Simulation summary

Within HSE, a 2D sheet of monoclinic calcium manganese chloride CaMnCl₆ [C2] (2 ML) is found to have an E_vac − E_CBM of 6.39 eV.
the monoclinic LaBS₃(1 0 0) surface [P2₁/m] (thickness t = 5.0 Å) was studied in TASK, where its E_vac − E_CBM equals 3.14 eV.
Within r²SCAN, the monoclinic AlBa₂SiP(0 1 0) surface [P2₁/m] (thickness t = 13.0 Å) is found to have an E_vac − E_CBM of 2.48 eV.
The (0 1 0) surface plane of orthorhombic Y₂Te₃ (yttrium(III) telluride) [Fddd] (thickness t = 12.1 Å) was studied in r²SCAN, where its E_vac − E_CBM equals 4.06 eV.